Calculated properties

reaction Rh(acac)(CO)2* + O* → Rh(CH3C(O)CHC(CH2)O)(CO)2* + OH* on Rh(211) precovered with 7.9 O per nm², 1.78 nm² cell, acac: acetylacetonate
functional: rev-vdW-DF2
remark: the barrier may be too high, as the path starts above the reactants' lowest state; the layer rearranges into a higher form than its reference, and a lower one may exist
length of the breaking C-H bond in the transition state: 1.34 Å
H-O bond length in the transition state (forming bond): 1.27 Å
ν_imag of the transition state (magnitude, slab frozen): 1284 cm-1
net charge on the adsorbate at the saddle point (Bader partitioning): -0.78 e
zero-point energy correction to the forward activation energy: -0.22 eV

dissociation of adsorbed CH2CCHC(CH2)O into CH2C(O)CHCCH* and H* on Al-terminated NiAl(100)
functional: rev-vdW-DF2
length of the breaking C-H bond in the transition state: 1.65 Å
ν_imag of the transition state (magnitude, slab frozen): 878 cm-1
net charge on the adsorbate at the saddle point (Bader partitioning): -3.49 e
zero-point energy correction to the forward activation energy: -0.14 eV